DFT results

Al5N4As (#8), V_Al^{0} (next to 4 N), 30-atom cell, from the pure elements | r2SCAN+SOC (remark: doubtful: it includes the strain energy of another functional's geometry) | energy of formation: 5.9 eV
MoSi3C4 (P1), neutral C vacancy (site 2 of 4), 32-atom cell, from the pure elements | SevenNet-0 (machine-learned potential) | energy of formation: 1.0 eV
Sr3Fe2SnO9 (P-3), neutral O vacancy (next to 2 Fe), 45-atom cell, from the pure elements | hybrid DFT (HSE06) (remark: doubtful: it includes the strain energy of another functional's geometry) | energy of formation: -0.8 eV
Be3HgZn2Te6 (P3m1), neutral Te vacancy (next to 3 Be and 1 Zn), 36-atom cell, from the pure elements | r2SCAN+D4 (remark: doubtful: it includes the strain energy of another functional's geometry) | energy of formation: 4.1 eV
Ca2ZnNSb (#123), V_Ca^{0}, 30-atom cell, from the pure elements | DFT (r2SCAN) | energy of formation: 3.4 eV
TaMo2Si6 (C222), neutral Mo vacancy, 36-atom cell, from the pure elements | r2SCAN+SOC (remark: doubtful: it includes the strain energy of another functional's geometry) | energy of formation: 3.3 eV
ordered Zr0.5Ti0.5Pd7 (#123), V_Pd^{0} (site 1 of 5), 32-atom cell, from the pure elements | DFT (r2SCAN) | energy of formation: 1.4 eV
Zr3IrN (Cmcm), neutral N vacancy, 30-atom cell, from the pure elements | hybrid DFT (HSE06) (remark: doubtful: it includes the strain energy of another functional's geometry) | energy of formation: 4.2 eV